Simulation summary

r2SCAN shifted to the HSE06 gap run on monoclinic TiCrAgS4 in Cm, #8 finished: theoretical absorption threshold measured from the band-gap energy = 0.15 eV, photon energy at which the direct absorption coefficient reaches 10 μm⁻¹ = 1.40 eV, coefficient of direct absorption for 589 nm light = 28 per μm, ideal solar cell efficiency η (thickness L = 0.5 μm, direct absorption) = 28.6 %
r2SCAN+rVV10 shifted to the HSE06 gap run on MgHgTe2 in P3m1 finished: theoretical absorption threshold measured from the band-gap energy = 0.03 eV, photon energy at which the direct absorption coefficient reaches 10 μm⁻¹ = 2.12 eV, coefficient of direct absorption for 589 nm light = 9.6 per μm, ideal solar cell efficiency η (thickness L = 0.5 μm, direct absorption) = 30.2 %
r2SCAN+rVV10 shifted to the HSE06 gap run on monoclinic RuBaCl6 in C2/c, #15 finished: theoretical absorption threshold measured from the band-gap energy = 0.06 eV, photon energy at which the direct absorption coefficient reaches 10 μm⁻¹ = 2.89 eV, coefficient of direct absorption for 589 nm light = 2.7 per μm, ideal solar cell efficiency η (thickness L = 0.5 μm, direct absorption) = 15.0 %
r2SCAN+rVV10 shifted to the HSE06 gap run on hexagonal Rb3As in P63/mmc, #194 finished: theoretical absorption threshold measured from the band-gap energy = 0.23 eV, photon energy at which the direct absorption coefficient reaches 10 μm⁻¹ = 1.70 eV, coefficient of direct absorption for 589 nm light = 19 per μm, ideal solar cell efficiency η (thickness L = 0.5 μm, direct absorption) = 8.4 %
r2SCAN shifted to the HSE06 gap run on monoclinic AgCdS2O8 in C2/m, #12 finished: theoretical absorption threshold measured from the band-gap energy = 0.28 eV, photon energy at which the direct absorption coefficient reaches 10 μm⁻¹ = 1.89 eV, ideal solar cell efficiency η (thickness L = 0.5 μm, direct absorption) = 21.9 %
r2SCAN shifted to the HSE06 gap run on monoclinic HfUNa2N4 in P2/m, #10 finished: theoretical absorption threshold measured from the band-gap energy = 0.18 eV, photon energy at which the direct absorption coefficient reaches 10 μm⁻¹ = 3.09 eV, coefficient of direct absorption for 589 nm light = 0.00 per μm, ideal solar cell efficiency η (thickness L = 0.5 μm, direct absorption) = 11.1 %
r2SCAN+U shifted to the HSE06 gap run on tetragonal Pa2MnCoO8 in I-4, #82 finished: theoretical absorption threshold measured from the band-gap energy = 0.23 eV, photon energy at which the direct absorption coefficient reaches 10 μm⁻¹ = 3.14 eV, coefficient of direct absorption for 589 nm light = 0.00 per μm, ideal solar cell efficiency η (thickness L = 0.5 μm, direct absorption) = 11.6 %
r2SCAN shifted to the HSE06 gap run on orthorhombic MnY2S4 in Cmc21, #36 finished: theoretical absorption threshold measured from the band-gap energy = 0.56 eV, photon energy at which the direct absorption coefficient reaches 10 μm⁻¹ = 3.47 eV, coefficient of direct absorption for 589 nm light = 0.00 per μm, ideal solar cell efficiency η (thickness L = 0.5 μm, direct absorption) = 9.4 %
r2SCAN+rVV10 shifted to the HSE06 gap run on orthorhombic AgYBaTe3 in Cmcm, #63 finished: theoretical absorption threshold measured from the band-gap energy = 0.42 eV, photon energy at which the direct absorption coefficient reaches 10 μm⁻¹ = 2.93 eV, coefficient of direct absorption for 589 nm light = 1.4 per μm, ideal solar cell efficiency η (thickness L = 0.5 μm, direct absorption) = 17.1 %
r2SCAN+rVV10 shifted to the HSE06 gap run on monoclinic Y2BrCl2 in C2/m, #12 finished: theoretical absorption threshold measured from the band-gap energy = 0.13 eV, photon energy at which the direct absorption coefficient reaches 10 μm⁻¹ = 1.42 eV, coefficient of direct absorption for 589 nm light = 23 per μm, ideal solar cell efficiency η (thickness L = 0.5 μm, direct absorption) = 29.2 %
r2SCAN+rVV10 shifted to the HSE06 gap run on rhombohedral CdSrSbBr in R-3m, #166 finished: theoretical absorption threshold measured from the band-gap energy = 0.58 eV, photon energy at which the direct absorption coefficient reaches 10 μm⁻¹ = 2.29 eV, coefficient of direct absorption for 589 nm light = 7.2 per μm, ideal solar cell efficiency η (thickness L = 0.5 μm, direct absorption) = 17.2 %
r2SCAN+U shifted to the HSE06 gap run on MgTi2O4 in Imma finished: theoretical absorption threshold measured from the band-gap energy = 0.11 eV, photon energy at which the direct absorption coefficient reaches 10 μm⁻¹ = 2.70 eV, coefficient of direct absorption for 589 nm light = 0.00 per μm, ideal solar cell efficiency η (thickness L = 0.5 μm, direct absorption) = 14.6 %
r2SCAN+rVV10 shifted to the HSE06 gap run on orthorhombic ScAgLa2Se5 in Cmc21, #36 finished: theoretical absorption threshold measured from the band-gap energy = 0.51 eV, photon energy at which the direct absorption coefficient reaches 10 μm⁻¹ = 2.49 eV, coefficient of direct absorption for 589 nm light = 6.1 per μm, ideal solar cell efficiency η (thickness L = 0.5 μm, direct absorption) = 18.4 %
r2SCAN+rVV10 shifted to the HSE06 gap run on triclinic PdTlH2Cl8 in P-1, #2 finished: theoretical absorption threshold measured from the band-gap energy = 0.02 eV, photon energy at which the direct absorption coefficient reaches 10 μm⁻¹ = 2.19 eV, coefficient of direct absorption for 589 nm light = 0.00 per μm, ideal solar cell efficiency η (thickness L = 0.5 μm, direct absorption) = 11.7 %
r2SCAN+rVV10 shifted to the HSE06 gap run on monoclinic InCdAgS3 in Cm, #8 finished: theoretical absorption threshold measured from the band-gap energy = 0.10 eV, photon energy at which the direct absorption coefficient reaches 10 μm⁻¹ = 3.12 eV, coefficient of direct absorption for 589 nm light = 5.4 per μm, ideal solar cell efficiency η (thickness L = 0.5 μm, direct absorption) = 28.6 %
r2SCAN shifted to the HSE06 gap run on monoclinic HfCrCuS4 in Cm, #8 finished: theoretical absorption threshold measured from the band-gap energy = 0.42 eV, photon energy at which the direct absorption coefficient reaches 10 μm⁻¹ = 2.19 eV, coefficient of direct absorption for 589 nm light = 4.9 per μm, ideal solar cell efficiency η (thickness L = 0.5 μm, direct absorption) = 19.2 %
r2SCAN+rVV10 shifted to the HSE06 gap run on C12H14I2N2 in P21/c finished: theoretical absorption threshold measured from the band-gap energy = 0.04 eV, photon energy at which the direct absorption coefficient reaches 10 μm⁻¹ = 2.11 eV, coefficient of direct absorption for 589 nm light = 8.9 per μm, ideal solar cell efficiency η (thickness L = 0.5 μm, direct absorption) = 16.9 %
r2SCAN shifted to the HSE06 gap run on orthorhombic IrPtNaO4 in Imma, #74 finished: theoretical absorption threshold measured from the band-gap energy = 0.13 eV, photon energy at which the direct absorption coefficient reaches 10 μm⁻¹ = 2.42 eV, coefficient of direct absorption for 589 nm light = 1.4 per μm, ideal solar cell efficiency η (thickness L = 0.5 μm, direct absorption) = 19.5 %
r2SCAN+U+rVV10 shifted to the HSE06 gap run on monoclinic Fe3LiCl8 in C2/m, #12 finished: theoretical absorption threshold measured from the band-gap energy = 0.08 eV, photon energy at which the direct absorption coefficient reaches 10 μm⁻¹ = 3.17 eV, coefficient of direct absorption for 589 nm light = 7.0 per μm, ideal solar cell efficiency η (thickness L = 0.5 μm, direct absorption) = 22.7 %
r2SCAN shifted to the HSE06 gap run on tetragonal Ca2LiNS in P4/mmm, #123 finished: theoretical absorption threshold measured from the band-gap energy = 0.07 eV, photon energy at which the direct absorption coefficient reaches 10 μm⁻¹ = 3.68 eV, coefficient of direct absorption for 589 nm light = 0.47 per μm, ideal solar cell efficiency η (thickness L = 0.5 μm, direct absorption) = 16.8 %
r2SCAN shifted to the HSE06 gap run on tetragonal TcRbF8 in P4/nmm, #129 finished: theoretical absorption threshold measured from the band-gap energy = 0.40 eV, photon energy at which the direct absorption coefficient reaches 10 μm⁻¹ = 3.61 eV, coefficient of direct absorption for 589 nm light = 0.00 per μm, ideal solar cell efficiency η (thickness L = 0.5 μm, direct absorption) = 4.7 %
r2SCAN shifted to the HSE06 gap run on tetragonal Sn2RhCoTi2Li2 in P-4m2, #115 finished: theoretical absorption threshold measured from the band-gap energy = 0.46 eV, photon energy at which the direct absorption coefficient reaches 10 μm⁻¹ = 1.86 eV, coefficient of direct absorption for 589 nm light = 61 per μm, ideal solar cell efficiency η (thickness L = 0.5 μm, direct absorption) = 19.4 %
r2SCAN+rVV10 shifted to the HSE06 gap run on orthorhombic ScSAt in Pmmn, #59 finished: theoretical absorption threshold measured from the band-gap energy = 0.35 eV, photon energy at which the direct absorption coefficient reaches 10 μm⁻¹ = 2.93 eV, coefficient of direct absorption for 589 nm light = 0.00 per μm, ideal solar cell efficiency η (thickness L = 0.5 μm, direct absorption) = 12.1 %
r2SCAN+U shifted to the HSE06 gap run on AcFeSbO6 in P-31c finished: theoretical absorption threshold measured from the band-gap energy = 0.09 eV, photon energy at which the direct absorption coefficient reaches 10 μm⁻¹ = 1.99 eV, coefficient of direct absorption for 589 nm light = 14 per μm, ideal solar cell efficiency η (thickness L = 0.5 μm, direct absorption) = 25.8 %